{"formula": "γ-SnF2", "sg": "P41212", "case": "(001) surface, 12.4 Å film", "xc": "LDA", "ionization potential [eV]": 5.93}
{"formula": "N2SnZn(11-20) surface", "sg": "R3m, No. 160", "case": "10.2 Å slab", "xc": "PBE", "mean nearest-neighbor separation [angstrom]": 2.016, "separation of the film's two opposite outermost atomic planes [angstrom]": 8.679, "separation of the closest pair of atoms [angstrom]": 1.938}
{"formula": "MgZnSnO4", "sg": "Imma", "xc": "PBEsol", "atomic volume [A^3/atom]": 11.4}
{"formula": "CdMgO5Zn3", "sg": "R3m, No. 160", "case": "cadmium-site aluminum (Al_Cd), sublattice concentration 1/4", "xc": "PBE", "substitution energy E_sub [eV]": -4.44}
{"formula": "MoO6W", "sg": "Pm, No. 6", "case": "isolated sheet, 1-layer-thick film", "xc": "rev-vdW-DF2", "m_e* [m_0]": 0.50}
{"formula": "Se4TiZr", "sg": "P2/m, No. 10", "case": "isolated sheet, 1-layer-thick film", "xc": "MACE-MPA-0 (machine-learned potential)", "remark": "doubtful: it includes the strain energy of another functional's geometry", "formation enthalpy [eV atom⁻¹]": -1.20}
{"formula": "AlN3ScY", "sg": "C2/c, No. 15", "xc": "r2SCAN", "formation enthalpy [eV atom⁻¹]": -1.64}
{"formula": "Si3Sn(11-20) surface", "sg": "R3m, No. 160", "case": "12.2 Å layer with hydrogen surface passivation", "xc": "HSE06", "EA [eV]": 3.40}
{"formula": "hexagonal GeSb2Te4", "case": "isolated sheet, 1-layer-thick film", "xc": "r2SCAN", "ionization potential [eV]": 5.01}
{"formula": "BiNaO2(0 0 1) surface", "sg": "C2/c, No. 15", "case": "7.2 Å slab", "xc": "PBE", "mean nearest-neighbor separation [angstrom]": 2.217, "separation of the film's two opposite outermost atomic planes [angstrom]": 4.902, "separation of the closest pair of atoms [angstrom]": 2.058}
{"formula": "AuBiCoIn", "sg": "Pmn21, No. 31", "xc": "PBEsol", "formation enthalpy [eV atom⁻¹]": 0.09}
{"formula": "AlAs4Ga3", "sg": "P3m1, No. 156", "xc": "HSE06+D3(BJ)", "theoretical E_gap [eV]": 1.46, "expt.": "Ga0.75Al0.25As (alloy, F-43m): band gap 1.81 eV (film, 300 K, direct, reflectivity)"}